We ran DFT-PBEsol on CdHgZn2Te4 in #82 and found that its reciprocal of the direction-averaged inverse hole effective mass is 0.107 m_0, its Hill shear modulus is 18.58 GPa, its Young's modulus E in the Hill approximation is 49.09 GPa, its C11 is 61.64 GPa and its C12 is 38.34 GPa.

We ran r²SCAN+D3(BJ) on Rb3Li2I5 in Immm and found that its reciprocal of the direction-averaged inverse hole effective mass is 0.971 m_0.

When GaSBr in #31 is calculated with r²SCAN+D4 (remark: doubtful), the reciprocal of the direction-averaged inverse hole effective mass is 1.210 m_0.

When Cs2KZrOH5 in #107 is calculated with DFT-PBEsol, the reciprocal of the direction-averaged inverse hole effective mass is 1.460 m_0.

When K2NaH2F in Cmcm is calculated with DFT-HSE06, the reciprocal of the direction-averaged inverse hole effective mass is 2.606 m_0.

We ran rVV10 on NaLiH6PtO6 in P3 (remark: doubtful) and found that its reciprocal of the direction-averaged inverse hole effective mass is 2.995 m_0.

When Pb3Sn2SeTe4 in #107 is calculated with r²SCAN+rVV10 (remark: doubtful: the gap is so narrow that the bands may be inverted), the reciprocal of the direction-averaged inverse hole effective mass is 0.137 m_0.

We ran r²SCAN+D3(BJ) on N2Se3O in #9 and found that its reciprocal of the direction-averaged inverse hole effective mass is 2.818 m_0.

We ran DFT-PBEsol on NaAgMgSnS4 in #82 (remark: doubtful) and found that its reciprocal of the direction-averaged inverse hole effective mass is 0.692 m_0.

We ran DFT-r2SCAN on SrInO6I in #149 and found that its reciprocal of the direction-averaged inverse hole effective mass is 4.764 m_0.

When LiNbIrIn in #216 is calculated with TASK, the reciprocal of the direction-averaged inverse hole effective mass is 0.278 m_0.

We ran TASK on SrVAsO6 in P312 (remark: doubtful) and found that its reciprocal of the direction-averaged inverse hole effective mass is 7.577 m_0.